Relaxed structures from a DFT study of interstitial H near the interface of HfO2 on In-terminated InP(001)

They can include metastable forms and reference structures, such as a clean host or a free molecule. Learned potentials proposed many of the starting structures, and made any amorphous part.

A periodic cell (H3Hf40In48O91P40, charge -1), relaxed in r2SCAN:
222
Lattice="11.8136 0 0 0 11.8136 0 -0.8021 0.7051 27.9106" pbc="T T T"
H 9.458 10.487 0.071
O 1.321 1.611 0.222
In 9.149 5.604 0.177
In 11.682 8.822 0.246
In 5.274 9.308 0.269
In 8.706 0.155 0.613
In 11.496 3.103 0.741
In 2.716 0.123 1.16
P 7.173 4.496 1.478
P 1.284 4.841 1.624
P 3.998 7.578 1.607
P 10.037 7.503 1.651
P 4.296 1.919 1.825
P 6.906 10.569 1.81
P 1.032 10.347 2.002
P 9.976 1.682 2.147
In 5.65 6.079 2.921
In 8.464 9.015 3.125
In 2.621 3.35 3.187
In 11.575 6.107 3.237
In 5.596 0.268 3.377
In 8.367 3.183 3.385
In 2.615 8.871 3.372
In 11.481 0.142 3.475
P 4.213 4.738 4.548
P 7.026 7.505 4.599
P 1.24 1.722 4.706
P 9.993 4.66 4.688
P 9.932 10.415 4.739
P 4.067 10.512 4.716
P 6.952 1.745 4.92
P 1.197 7.432 4.88
In 5.594 9.025 6.136
In 2.61 0.166 6.221
In 8.509 0.168 6.194
In 11.45 3.132 6.155
In 8.524 6.11 6.175
In 11.485 8.988 6.2
In 5.371 3.365 6.374
In 2.846 5.92 6.374
H 4.053 4.593 7.493
P 4.077 1.607 7.696
P 10.032 1.605 7.665
P 1.051 4.614 7.654
P 7.11 4.653 7.724
P 9.979 7.569 7.68
P 4.13 7.66 7.719
P 1.096 10.525 7.682
P 7.086 10.455 7.656
In 8.562 3.1 9.121
In 2.642 3.222 9.061
In 11.444 6.093 9.144
In 5.596 11.946 9.07
In 5.531 6.075 9.157
In 8.538 9.009 9.192
In 2.581 9.071 9.166
In 11.489 11.989 9.223
P 7.059 1.596 10.572
P 1.168 1.743 10.613
P 10.008 4.586 10.608
P 1.101 7.57 10.649
P 4.109 10.552 10.583
P 3.999 4.669 10.688
P 7.061 7.532 10.662
P 10.06 10.423 10.702
In 5.513 3.083 11.957
In 5.574 9.074 12.032
In 2.653 12.062 12.013
In -0.255 3.245 12.115
In 8.547 6.018 12.109
In 8.522 11.905 12.061
In 2.496 6.132 12.227
In -0.349 8.912 12.301
P 9.994 1.684 13.423
P 6.973 4.509 13.444
P 1.305 10.54 13.508
P 4.142 1.648 13.599
P 4.084 7.711 13.558
P 7.02 10.49 13.587
P 9.973 7.33 13.74
P 0.932 4.772 13.787
In 2.816 3.438 14.748
In 11.356 11.872 14.692
In 8.313 2.897 14.839
In 5.61 6.13 14.788
In 8.397 8.887 14.994
In 2.956 9.394 15.094
In 5.757 12.117 15.075
O 10.171 10.198 15.176
O 3.983 5.069 15.604
In 11.02 6.003 15.77
O 7.226 1.49 15.937
O 9.494 4.313 15.881
O 7.085 7.169 15.884
O 4.468 10.628 16.034
H 2.129 8.954 16.538
O -0.394 7.944 16.726
O 2.506 3.084 16.809
O -0.19 11.827 16.76
Hf 10.709 9.863 17.05
O 0.959 5.654 17.136
O 8.616 9.045 17.157
Hf 3.134 5.117 17.437
O 5.063 1.163 17.603
O 6.998 3.627 17.694
Hf 8.93 4.09 17.78
O 3.002 7.124 17.848
O 6.819 11.243 17.789
O 9.111 2.048 17.912
O 10.261 5.763 17.911
Hf 7.191 7.404 17.866
O -0.044 2.825 17.959
Hf 4.838 10.866 17.964
Hf 7.106 1.523 18.147
Hf 3.393 2.022 18.242
Hf 0.981 7.557 18.223
O 5.825 8.81 18.271
O 0.583 9.551 18.348
O 9.751 11.133 18.322
Hf 10.928 1.081 18.38
O 4.398 3.858 18.353
O 5.468 6.313 18.358
O 2.929 11.789 18.423
Hf 0.075 4.556 18.798
O 7.847 5.608 18.931
Hf 8.106 10.18 19.029
O 2.046 4.856 19.214
Hf 5.989 4.567 19.442
Hf 4.25 7.67 19.422
O 8.505 7.984 19.4
O 3.984 9.78 19.537
O 9.928 4.156 19.6
O 0.454 11.904 19.617
Hf 1.87 10.441 19.677
O 6.299 2.589 19.841
O -0.21 6.856 19.873
O 2.144 8.186 19.949
O 7.726 12.274 19.899
Hf 9.523 6.333 20.003
O 3.083 2.478 20.157
O 10.398 1.495 20.512
O 4.155 5.626 20.506
O 6.799 9.818 20.628
O 9.499 10.133 20.611
O 5.004 12.111 20.662
O 0.314 4.061 20.785
Hf 2.32 4.304 21.171
O 0.544 9.896 21.344
Hf 10.956 11.476 21.256
Hf 6.768 1.407 21.406
O 4.852 8.006 21.384
Hf 4.974 10.223 21.437
Hf 10.245 3.292 21.469
O 6.498 4.999 21.477
O 2.834 11.089 21.495
O 9.309 5.229 21.723
Hf 0.991 7.792 21.717
Hf 3.386 1.26 21.764
O 8.243 2.746 22.039
Hf 8.209 9.903 22.126
O 1.98 2.678 22.318
Hf 5.016 6.136 22.331
O 1.824 5.979 22.362
O 5.014 2.101 22.527
O 8.209 7.983 22.504
O 6.715 11.409 22.605
O 0.436 12.266 22.616
O 9.673 11.22 22.841
O -0.472 7.72 22.935
O 2.296 8.754 22.981
O 3.924 4.528 23.066
O -0.6 3.385 23.238
Hf 7.869 4.622 23.156
Hf 1.63 10.685 23.265
O 4.622 10.19 23.423
O 2.734 0.749 23.752
O 6.525 6.065 23.848
Hf 0.762 2.067 23.915
O 4.032 6.8 24.124
O 6.571 3.275 24.333
O 9.095 5.956 24.306
O 8.04 9.853 24.271
O -0.057 10.023 24.301
Hf 4.621 3.005 24.412
Hf 2.226 5.666 24.413
Hf 8.049 7.753 24.489
O 8.981 3.448 24.564
Hf 6.248 10.895 24.617
O 10.84 0.913 24.747
O 2.19 3.586 24.686
O 0.185 5.901 24.801
O 5.996 8.469 24.768
Hf 3.737 8.802 24.794
Hf 9.882 10.806 24.815
O 5.221 0.906 24.927
Hf -0.112 8.042 24.908
O 2.458 10.367 25.123
Hf 10.43 4.678 25.187
O 7.964 12.054 25.245
O 1.964 7.603 25.283
O 9.798 8.577 25.387
Hf 7.845 2.162 25.609
Hf 5.5 6.548 25.712
Hf 3.401 12.09 25.775
O 1.432 1.222 25.908
O -0.067 3.234 25.856
O 4.971 4.615 25.941
O 4.839 10.438 26.107
O 3.72 2.383 26.382
O 7.354 6.876 26.383
Hf -0.613 1.201 26.644
O 4.182 7.763 26.638
Hf 1.852 3.265 26.683
O 2.236 5.226 26.673
O 10.664 11.076 26.762
O 9.425 2.053 26.957
O 9.793 5.054 27.119
O 0.196 8.205 27.058
O 6.736 2.258 27.286
In 1.992 7.162 27.514
O 3.12 11.601 27.739
In 5.124 3.479 27.808

A periodic cell (H3Hf40In48O91P40, charge -1), relaxed in r2SCAN:
222
Lattice="11.8136 0 0 0 11.8136 0 -0.8021 0.7051 27.9106" pbc="T T T"
O 1.322 1.621 0.223
In 9.157 5.595 0.163
In 11.663 8.802 0.222
H 9.537 10.482 0.173
In 5.269 9.275 0.251
In 8.732 0.168 0.604
In 11.533 3.125 0.754
In 2.719 0.133 1.144
P 7.178 4.502 1.475
P 10.031 7.489 1.65
P 4.003 7.556 1.623
P 1.317 4.845 1.671
P 4.303 1.921 1.834
P 6.919 10.549 1.763
P 1.039 10.329 1.943
P 10 1.697 2.135
In 5.666 6.065 2.951
In 8.454 9.008 3.12
In 2.638 3.334 3.242
In 11.548 6.08 3.235
In 5.583 0.212 3.329
In 2.632 8.912 3.341
In 11.476 0.086 3.417
In 8.415 3.219 3.358
P 1.228 1.635 4.636
P 4.252 4.73 4.619
P 7.025 7.511 4.607
P 9.977 4.684 4.741
P 9.921 10.415 4.725
P 4.076 10.506 4.74
P 7.036 1.668 4.816
P 1.105 7.545 4.819
In 11.427 3.054 6.088
In 2.614 0.189 6.232
In 5.548 3.195 6.218
In 2.758 6.166 6.156
In 8.502 6.159 6.234
In 5.598 9.013 6.164
In 8.535 11.961 6.229
In 11.403 9.02 6.279
H 2.48 3.277 6.364
P 1.63 4.154 7.183
P 4.136 1.648 7.674
P 10.012 1.641 7.689
P 7.032 4.64 7.711
P 9.988 7.535 7.748
P 4.106 7.622 7.729
P 1.111 10.532 7.695
P 7.087 10.451 7.673
In -0.073 5.891 8.886
In 5.62 11.967 9.068
In 2.679 3.103 9.219
In 8.55 3.16 9.175
In 5.551 6.107 9.209
In 2.543 9.04 9.226
In 8.557 9.003 9.202
In 11.475 11.988 9.221
P 10.036 4.687 10.549
P 7.053 1.619 10.585
P 4.1 10.577 10.562
P 1.112 1.737 10.668
P 3.986 4.701 10.706
P 1.028 7.569 10.656
P 7.054 7.561 10.686
P 10.052 10.441 10.718
In 5.517 3.113 11.975
In 5.546 9.105 12.04
In 2.651 12.061 12.035
In -0.333 3.318 12.107
In 8.562 6.016 12.103
In 8.52 11.93 12.07
In 2.449 6.198 12.233
In -0.336 8.934 12.32
P 9.98 1.711 13.434
P 6.964 4.54 13.462
P 1.296 10.577 13.548
P 4.137 1.67 13.596
P 4.069 7.736 13.573
P 7.015 10.507 13.587
P 9.96 7.353 13.745
P 0.915 4.792 13.79
In 2.795 3.451 14.743
In 11.349 11.916 14.712
In 8.294 2.919 14.846
In 5.593 6.153 14.797
In 8.391 8.905 14.998
In 2.945 9.419 15.112
In 5.752 12.134 15.07
O 10.162 10.231 15.185
O 3.962 5.083 15.603
In 11.01 6.018 15.765
O 7.216 1.504 15.945
O 9.485 4.329 15.891
O 7.075 7.185 15.894
O 4.468 10.649 16.038
H 2.146 8.975 16.572
O -0.396 7.96 16.726
O 2.496 3.089 16.808
O -0.192 11.844 16.779
O 0.948 5.665 17.143
Hf 10.702 9.88 17.052
O 8.612 9.062 17.165
Hf 3.118 5.122 17.434
O 5.056 1.174 17.614
O 6.99 3.638 17.701
Hf 8.923 4.104 17.787
O 6.815 11.254 17.796
O 9.104 2.061 17.92
O 10.252 5.78 17.923
O 2.995 7.126 17.854
Hf 7.184 7.415 17.871
O -0.051 2.84 17.967
Hf 4.834 10.878 17.967
Hf 7.1 1.534 18.15
Hf 3.384 2.032 18.243
Hf 0.974 7.571 18.222
O 5.816 8.82 18.272
O 9.746 11.148 18.33
Hf 10.922 1.096 18.39
O 4.389 3.869 18.353
O 5.465 6.325 18.368
O 0.57 9.563 18.359
O 2.922 11.799 18.427
Hf 0.065 4.571 18.805
O 7.84 5.617 18.94
Hf 8.104 10.191 19.029
O 2.038 4.856 19.218
Hf 5.981 4.574 19.444
Hf 4.244 7.679 19.422
O 8.5 7.994 19.405
O 3.979 9.789 19.541
O 9.922 4.164 19.607
O 0.451 11.918 19.628
Hf 1.864 10.452 19.678
O 6.293 2.597 19.848
O -0.212 6.868 19.88
O 7.723 12.282 19.905
Hf 9.515 6.345 20.009
O 2.14 8.197 19.95
O 3.079 2.486 20.161
O 10.392 1.505 20.523
O 4.146 5.629 20.512
O 6.795 9.825 20.63
O 9.498 10.137 20.614
O 4.999 12.118 20.668
O 0.306 4.073 20.795
Hf 2.313 4.309 21.171
O 0.539 9.903 21.349
Hf 10.951 11.483 21.259
Hf 6.764 1.412 21.408
O 4.848 8.01 21.385
Hf 4.969 10.229 21.436
Hf 10.24 3.302 21.474
O 6.491 5.004 21.483
O 2.828 11.096 21.498
O 9.301 5.234 21.731
Hf 0.984 7.798 21.712
Hf 3.38 1.266 21.766
O 8.237 2.751 22.047
Hf 8.206 9.904 22.124
O 1.971 2.683 22.321
Hf 5.011 6.142 22.331
O 1.824 5.988 22.364
O 5.005 2.107 22.533
O 8.209 7.982 22.501
O 6.712 11.413 22.611
O 0.432 12.271 22.621
O 9.665 11.23 22.842
O -0.479 7.716 22.932
O 2.291 8.757 22.983
O 3.917 4.536 23.076
Hf 7.862 4.625 23.159
O -0.608 3.395 23.251
Hf 1.625 10.689 23.265
O 4.615 10.193 23.421
O 2.733 0.757 23.757
Hf 0.759 2.069 23.919
O 6.523 6.072 23.853
O 4.032 6.806 24.128
O 6.559 3.283 24.336
O 9.094 5.955 24.312
O 8.042 9.85 24.266
O -0.062 10.019 24.297
Hf 4.612 3.006 24.411
Hf 2.227 5.669 24.408
Hf 8.048 7.752 24.485
O 8.969 3.447 24.574
Hf 6.247 10.888 24.615
O 10.84 0.914 24.748
O 2.187 3.589 24.689
O 0.186 5.897 24.795
O 5.997 8.478 24.77
Hf 3.73 8.809 24.787
Hf 9.881 10.804 24.811
O 5.226 0.907 24.933
Hf -0.115 8.036 24.902
O 2.45 10.37 25.125
Hf 10.433 4.669 25.176
O 1.962 7.604 25.283
O 7.957 12.038 25.264
O 9.797 8.575 25.392
Hf 7.827 2.153 25.602
Hf 5.497 6.555 25.713
Hf 3.402 12.09 25.777
O 1.431 1.219 25.916
O -0.07 3.228 25.859
O 4.964 4.625 25.951
O 4.83 10.435 26.098
O 3.719 2.384 26.386
O 7.352 6.879 26.383
Hf -0.618 1.197 26.646
O 4.18 7.777 26.646
Hf 1.851 3.267 26.683
O 2.228 5.227 26.685
O 10.665 11.07 26.751
O 9.408 2.026 26.951
O 9.813 5.049 27.123
O 0.188 8.181 27.055
O 6.735 2.26 27.287
In 1.994 7.166 27.512
O 3.133 11.597 27.743
In 5.125 3.478 27.81

A periodic cell (H3Hf40In48O91P40, charge -1), relaxed in r2SCAN:
222
Lattice="11.8136 0 0 0 11.8136 0 -0.8021 0.7051 27.9106" pbc="T T T"
H 9.407 10.476 0.017
O 1.33 1.618 0.224
In 9.143 5.594 0.175
In 11.691 8.81 0.236
In 5.277 9.3 0.263
In 8.675 0.14 0.589
In 11.517 3.112 0.741
In 2.721 0.141 1.157
P 7.162 4.499 1.496
P 1.307 4.84 1.645
P 10.03 7.502 1.638
P 4.004 7.576 1.611
P 6.906 10.544 1.818
P 4.307 1.923 1.861
P 1.038 10.349 1.978
P 9.962 1.673 2.092
In 5.637 6.087 2.958
In 8.465 8.995 3.142
In 2.622 3.344 3.237
In 11.542 6.082 3.212
In 2.649 8.915 3.349
In 11.439 0.124 3.423
In 5.575 0.226 3.374
In 8.416 3.191 3.361
P 1.176 1.688 4.643
P 4.208 4.761 4.624
P 7.036 7.49 4.617
P 10.002 4.654 4.721
P 9.939 10.401 4.736
P 1.131 7.516 4.798
P 4.098 10.484 4.774
P 7.067 1.642 4.856
In 11.488 3.118 6.172
In 5.629 3.264 6.167
In 2.684 6.08 6.222
In 8.523 6.103 6.207
In 5.648 8.994 6.205
In 11.469 9.014 6.246
In 2.552 11.95 6.173
In 8.542 11.894 6.28
H 2.746 3.021 6.427
P 3.632 2.165 7.24
P 1.096 4.666 7.644
P 10.046 1.611 7.684
P 7.082 4.622 7.739
P 4.122 7.569 7.712
P 9.984 7.56 7.702
P 7.068 10.445 7.733
P 1.139 10.501 7.717
In 5.406 0.4 8.781
In 8.538 3.058 9.184
In 2.519 3.265 9.233
In 5.572 6.088 9.215
In 11.47 6.112 9.152
In 8.546 9.014 9.207
In 2.647 9.051 9.222
In 11.494 11.969 9.231
P 4.205 10.588 10.512
P 7.043 1.518 10.558
P 10.034 4.578 10.596
P 1.16 1.687 10.679
P 4.038 4.659 10.721
P 7.09 7.525 10.691
P 1.127 7.562 10.669
P 10.081 10.408 10.723
In 5.572 3.033 11.955
In 5.569 9.094 12.02
In 2.724 11.987 12.003
In -0.261 3.242 12.147
In 8.574 5.989 12.124
In 8.537 11.913 12.062
In 2.523 6.137 12.256
In -0.322 8.908 12.32
P 10.018 1.667 13.451
P 6.99 4.491 13.455
P 1.334 10.526 13.523
P 4.163 1.628 13.594
P 4.116 7.707 13.576
P 7.047 10.473 13.585
P 9.992 7.321 13.746
P 0.957 4.764 13.796
In 2.838 3.415 14.746
In -0.416 11.869 14.708
In 8.331 2.883 14.85
In 5.632 6.115 14.797
In 8.416 8.881 14.998
In 2.976 9.38 15.11
In 5.784 12.1 15.061
O 10.195 10.196 15.182
O 3.996 5.054 15.605
In 11.03 5.998 15.774
O 7.233 1.482 15.946
O 9.508 4.31 15.89
O 7.109 7.155 15.895
O 4.486 10.627 16.037
H 2.157 8.966 16.568
O -0.379 7.941 16.73
O 2.514 3.073 16.809
O -0.173 11.819 16.779
O 0.964 5.647 17.14
Hf 10.718 9.86 17.057
O 8.629 9.044 17.165
Hf 3.136 5.107 17.431
O 5.071 1.16 17.62
O 7.004 3.625 17.698
Hf 8.937 4.09 17.785
O 6.83 11.24 17.795
O 9.12 2.048 17.917
O 10.269 5.764 17.922
O 3.011 7.112 17.852
Hf 7.201 7.401 17.872
O -0.031 2.821 17.966
Hf 4.848 10.865 17.964
Hf 7.114 1.52 18.149
Hf 3.399 2.016 18.247
Hf 0.992 7.554 18.226
O 5.832 8.807 18.271
O 9.759 11.133 18.33
Hf 10.937 1.078 18.386
O 4.403 3.857 18.356
O 5.48 6.313 18.367
O 0.586 9.546 18.361
O 2.934 11.785 18.424
Hf 0.081 4.552 18.803
O 7.856 5.605 18.937
Hf 8.116 10.178 19.031
O 2.053 4.847 19.215
Hf 5.995 4.564 19.442
Hf 4.259 7.668 19.422
O 8.515 7.981 19.407
O 3.994 9.779 19.54
O 9.935 4.15 19.605
O 0.463 11.904 19.626
Hf 1.878 10.441 19.678
O 6.306 2.588 19.846
O -0.197 6.857 19.881
O 7.734 12.272 19.906
Hf 9.533 6.332 20.004
O 2.155 8.185 19.952
O 3.089 2.475 20.162
O 10.404 1.493 20.519
O 4.158 5.622 20.511
O 6.805 9.816 20.63
O 9.506 10.128 20.618
O 5.009 12.112 20.669
O 0.32 4.061 20.792
Hf 2.326 4.301 21.17
O 0.551 9.894 21.349
Hf 10.961 11.473 21.258
Hf 6.774 1.407 21.407
O 4.859 8.004 21.386
Hf 4.98 10.222 21.437
Hf 10.25 3.29 21.473
O 6.503 5.001 21.48
O 2.839 11.088 21.498
O 9.316 5.229 21.727
Hf 0.995 7.792 21.713
Hf 3.391 1.258 21.768
O 8.247 2.747 22.041
Hf 8.213 9.902 22.129
O 1.985 2.676 22.322
Hf 5.021 6.136 22.331
O 1.83 5.98 22.362
O 5.017 2.102 22.533
O 8.21 7.982 22.512
O 6.718 11.406 22.608
O 0.44 12.263 22.619
O 9.678 11.218 22.845
O -0.468 7.717 22.933
O 2.303 8.753 22.983
O 3.927 4.529 23.072
O -0.594 3.385 23.244
Hf 7.873 4.628 23.152
Hf 1.634 10.684 23.267
O 4.624 10.192 23.424
O 2.736 0.747 23.757
Hf 0.768 2.064 23.916
O 6.529 6.068 23.852
O 4.035 6.799 24.125
O 6.571 3.283 24.333
O 9.1 5.96 24.312
O 8.042 9.853 24.278
O -0.053 10.02 24.306
Hf 4.625 3.004 24.413
Hf 2.231 5.665 24.406
Hf 8.05 7.753 24.494
O 8.983 3.452 24.557
Hf 6.25 10.897 24.616
O 10.849 0.908 24.749
O 2.195 3.586 24.688
O 0.189 5.896 24.798
O 5.995 8.472 24.772
Hf 3.738 8.803 24.788
Hf 9.886 10.804 24.817
O 5.219 0.908 24.93
Hf -0.111 8.036 24.902
O 2.46 10.366 25.129
Hf 10.434 4.675 25.184
O 7.964 12.062 25.23
O 1.966 7.601 25.278
O 9.803 8.577 25.392
Hf 7.848 2.167 25.602
Hf 5.499 6.548 25.711
Hf 3.402 12.09 25.779
O 1.435 1.221 25.913
O -0.064 3.234 25.86
O 4.974 4.617 25.951
O 4.842 10.44 26.109
O 3.721 2.385 26.396
O 7.351 6.874 26.387
Hf -0.613 1.201 26.645
O 4.178 7.765 26.642
Hf 1.854 3.27 26.68
O 2.24 5.228 26.68
O 10.658 11.078 26.769
O 9.426 2.053 26.939
O 9.8 5.055 27.123
O 0.203 8.192 27.056
O 6.728 2.256 27.276
In 2.006 7.167 27.505
O 3.131 11.607 27.749
In 5.123 3.477 27.815

A periodic cell (H3Hf40In48O91P40, net moment 1 μB), relaxed in r2SCAN:
222
Lattice="11.8136 0 0 0 11.8136 0 -0.8021 0.7051 27.9106" pbc="T T T"
O 1.332 1.607 0.225
In 9.151 5.592 0.162
In 11.673 8.818 0.234
In 5.271 9.258 0.235
H 9.568 10.469 0.208
In 8.752 0.161 0.601
In 11.524 3.107 0.726
In 2.725 0.122 1.141
P 7.165 4.5 1.487
P 1.31 4.833 1.646
P 10.041 7.485 1.645
P 4.004 7.551 1.627
P 4.306 1.914 1.838
P 6.924 10.542 1.75
P 1.039 10.346 1.988
P 10.009 1.692 2.144
In 5.647 6.063 2.963
In 8.465 9.004 3.096
In 2.631 3.333 3.211
In 11.555 6.073 3.215
In 5.596 0.21 3.316
In 2.642 8.9 3.345
In 8.41 3.204 3.35
In 11.492 0.131 3.462
P 4.21 4.709 4.638
P 7.035 7.509 4.603
P 1.245 1.707 4.709
P 9.995 4.663 4.72
P 9.937 10.403 4.721
P 4.082 10.512 4.734
P 7.033 1.662 4.825
P 1.146 7.492 4.819
In 11.463 3.111 6.147
In 5.606 9.014 6.142
In 2.624 0.182 6.228
In 5.529 3.19 6.218
In 2.726 6.06 6.245
In 8.499 6.106 6.192
In 11.464 9.011 6.225
In 8.546 11.949 6.21
H 3.56 4.63 7.56
P 10.031 1.616 7.674
P 4.092 1.672 7.683
P 1.082 4.616 7.653
P 7.033 4.631 7.701
P 4.125 7.623 7.706
P 9.976 7.558 7.687
P 1.112 10.53 7.685
P 7.08 10.459 7.665
In 8.533 3.111 9.116
In 2.614 3.186 9.131
In 5.599 11.979 9.069
In 5.543 6.095 9.197
In 11.462 6.113 9.166
In 8.542 9.015 9.199
In 2.588 9.06 9.168
In 11.481 11.978 9.225
P 7.064 1.602 10.581
P 1.149 1.721 10.635
P 10.007 4.586 10.588
P 4.116 10.559 10.562
P 4.002 4.669 10.692
P 7.07 7.538 10.67
P 1.11 7.581 10.662
P 10.06 10.422 10.71
In 5.519 3.084 11.972
In 5.572 9.088 12.036
In 2.666 12.051 12.024
In -0.267 3.255 12.124
In 8.558 6.014 12.117
In 8.525 11.907 12.073
In 2.498 6.137 12.242
In -0.349 8.918 12.321
P 9.993 1.689 13.426
P 6.977 4.515 13.448
P 1.306 10.543 13.513
P 4.144 1.649 13.6
P 4.089 7.716 13.557
P 7.019 10.495 13.59
P 9.975 7.331 13.743
P 0.932 4.775 13.785
In 11.356 11.879 14.699
In 8.314 2.904 14.849
In 2.814 3.438 14.751
In 5.611 6.134 14.797
In 8.397 8.891 15
In 2.957 9.393 15.101
In 5.756 12.12 15.089
O 10.176 10.199 15.171
O 3.978 5.073 15.598
In 11.012 6.009 15.785
O 7.229 1.493 15.934
O 9.493 4.322 15.885
O 7.087 7.175 15.883
O 4.468 10.627 16.033
H 2.122 8.952 16.536
O -0.396 7.947 16.726
O 2.503 3.086 16.807
O -0.188 11.832 16.761
Hf 10.711 9.869 17.05
O 0.954 5.656 17.135
O 8.617 9.048 17.156
Hf 3.131 5.121 17.437
O 5.061 1.165 17.592
O 6.996 3.631 17.692
Hf 8.928 4.095 17.787
O 2.999 7.126 17.846
O 6.818 11.247 17.785
O 9.108 2.053 17.912
O 10.257 5.769 17.918
Hf 7.19 7.406 17.869
O -0.049 2.831 17.959
Hf 4.837 10.867 17.965
Hf 7.105 1.527 18.148
Hf 3.393 2.024 18.239
Hf 0.978 7.559 18.226
O 4.396 3.861 18.349
O 5.823 8.812 18.27
O 0.584 9.553 18.346
O 9.75 11.138 18.317
Hf 10.927 1.087 18.382
O 5.465 6.315 18.355
O 2.93 11.791 18.423
Hf 0.071 4.56 18.802
O 7.843 5.611 18.938
Hf 8.106 10.185 19.025
O 2.044 4.861 19.213
Hf 5.985 4.57 19.444
Hf 4.249 7.672 19.421
O 8.502 7.988 19.4
O 3.983 9.781 19.537
O 9.926 4.16 19.606
O 0.453 11.907 19.616
Hf 1.869 10.445 19.676
O 6.298 2.592 19.84
O -0.212 6.86 19.878
O 2.143 8.188 19.948
O 7.726 12.277 19.896
Hf 9.518 6.339 20.012
O 3.083 2.482 20.156
O 10.398 1.501 20.513
O 4.156 5.625 20.506
O 6.799 9.822 20.626
O 9.502 10.137 20.607
O 5.005 12.114 20.659
O 0.314 4.062 20.789
Hf 2.32 4.305 21.168
O 0.544 9.899 21.345
Hf 10.956 11.48 21.255
Hf 6.769 1.408 21.404
O 4.853 8.006 21.382
Hf 4.974 10.225 21.432
Hf 10.245 3.296 21.473
O 6.497 4.999 21.482
O 2.833 11.094 21.493
O 9.307 5.228 21.73
Hf 0.988 7.795 21.714
Hf 3.387 1.263 21.761
O 8.242 2.746 22.043
Hf 8.212 9.902 22.12
O 1.98 2.682 22.319
Hf 5.017 6.138 22.33
O 1.828 5.983 22.361
O 5.014 2.104 22.527
O 8.215 7.979 22.499
O 6.72 11.413 22.606
O 0.438 12.271 22.616
O 9.672 11.224 22.839
O -0.472 7.717 22.936
O 2.299 8.756 22.98
O 3.922 4.533 23.071
Hf 7.865 4.62 23.158
O -0.602 3.397 23.252
Hf 1.63 10.688 23.261
O 4.621 10.194 23.416
O 2.74 0.754 23.753
Hf 0.765 2.067 23.913
O 6.525 6.068 23.852
O 4.034 6.803 24.129
O 6.565 3.278 24.337
O 9.093 5.952 24.31
O 8.045 9.85 24.262
O -0.057 10.021 24.296
Hf 4.618 3.003 24.406
Hf 2.227 5.668 24.405
Hf 8.051 7.751 24.483
O 8.974 3.44 24.573
Hf 6.253 10.89 24.611
O 10.841 0.916 24.744
O 2.188 3.589 24.688
O 0.189 5.9 24.8
O 5.998 8.475 24.766
Hf 3.736 8.809 24.779
Hf 9.885 10.803 24.808
O 5.23 0.909 24.931
Hf -0.112 8.041 24.905
O 2.456 10.369 25.12
Hf 10.435 4.67 25.17
O 1.966 7.604 25.281
O 7.963 12.037 25.273
O 9.8 8.576 25.391
Hf 7.833 2.153 25.606
Hf 5.498 6.555 25.711
Hf 3.407 12.089 25.772
O 1.435 1.222 25.908
O -0.071 3.234 25.872
O 4.973 4.623 25.951
O 4.836 10.437 26.093
O 3.722 2.383 26.39
O 7.351 6.881 26.385
Hf -0.609 1.195 26.639
O 4.184 7.787 26.649
Hf 1.854 3.269 26.68
O 2.238 5.228 26.684
O 10.679 11.07 26.751
O 9.415 2.024 26.963
O 9.801 5.046 27.119
O 0.2 8.198 27.064
O 6.746 2.261 27.297
In 2.003 7.17 27.5
O 3.131 11.583 27.739
In 5.127 3.475 27.803
